DFT results

| crystal | space group | system | method | remark | result |
|---|---|---|---|---|---|
| Ta substituting for Ru at the RuAl(110)/Ti-terminated TiN(111) coincidence interface | - | substituting on the most compressed Ru site, one solute atom per 1.64 nm², matched at 13:21 surface cells, rotated by 11.3°, TiN strained by 1.7% and -1.2% | r²SCAN | not checked against measurements; an idealized interface, with no sites tried inside the TiN | segregation energy E_seg (zero: solute substituting in bulk RuAl, negative: bound) 0.49 eV |
| uncovered hexagonal La₂O₃(0001) | - | band of the C-H stretch of CH3 bonded to N (the highest in wavenumber of 3 such; one mode per cell) at the reacting site after the step SiMe3(NMe2) → SiMe3* + NMe2*, 1.2 nm² cell | r2SCAN+rVV10 | not checked against measurements; the product may have lower forms | IR intensity per cell with the field normal to the surface 26 km/mol |
| α-quartz SiO2(10-10) with 7.6 vicinal silanols per nm² | - | etch step (*O)2SiF2 + HF(g) → (*O)SiF3 + *OH (HF breaking the Si-O back bond, with a neighbouring group of the surface as the proton's relay; once the site has reacted with 1 HF), 1.31 nm² cell | HSE06-D3(BJ)//r2SCAN+rVV10 with a ωB97M-V cluster correction | not checked against measurements | ΔE_ads prior to reaction (< 0 when bound) -0.70 eV; ΔE_rxn from isolated reactants to product -0.40 eV |
| amorphous In-Ga-Zn oxide (In:Ga:Zn = 10:1:1) | - | O atom (neighbours Zn at 1.94 Å (which has 5 O), In at 2.17 Å (6 O), In at 2.18 Å (6 O), In at 2.38 Å (6 O)), defect-free, quenched sample 5, 1 eV broadening, energy scale calibrated to ZnO's measured peak | r2SCAN with a full core hole | not checked against measurements; a learned potential made the glass | O K-edge XAS peak cross-section (1st of 3 peaks) 0.92 Mb; O K-edge XANES peak height (absolute cross section, 2nd of 3 peaks) 1.03 Mb; O K-edge XANES peak cross-section (peak 3 of 3) 0.74 Mb |
| bixbyite In2O3 | Ia-3 | Mo on In's site next to interstitial O, in its lowest form at each charge | HSE | an unsure charge correction; not checked against measurements | pressure coefficient of ε(+3/+1) − EV -15 meV/GPa; rate of change with pressure of EC − ET for the (+3/+1) level 52 meV/GPa |
| Al,Ta co-doped antipolar orthorhombic Pbca ZrO₂ with 6.25% Al and 6.25% Ta on the cation sites | - | clamped to the polar phase's (001) plane at -2% biaxial strain, in its own lowest orientation, one quasi-random Zr28Al2Ta2O64 cell | LDA | not checked against measurements | minimum pseudocubic lattice parameter 4.877 Å; intermediate pseudo-cubic cell parameter 5.103 Å; length of the longest pseudocubic cell edge 5.178 Å |
| rutile SnO2 | P42/mnm | C on O's site, net spin 0 μB at charge +6 and 1 μB at charge +5 | DD-r2SCAN | it has rearranged away from the named sites; the same atoms are lower as another defect; one charge is never the lowest (negative U); an unsure charge correction; such barriers missed their lab check, and real ones can be far lower | classical thermal barrier for hole capture from the 1D configuration-coordinate model, starting charge state +5 0.18 eV |
| β-Ga₂O₃ | C2/m | nearest-neighbor V_Ga–Hᵢ pair, on the Ga site with 4 O neighbours at a mean 1.84 Å, net spin 1 μB at charge -1 and 0 μB at charge -2, in a metastable form at charge -2 | HISS + one-dimensional multiphonon theory with HSE06 coupling | the host also self-traps holes; from an extrapolated curve; other routes probably dominate; such values missed their lab check badly, and real capture can be far faster | hole capture cross section by direct multiphonon emission at 300 K for the defect in charge state -2 6e-18 cm² |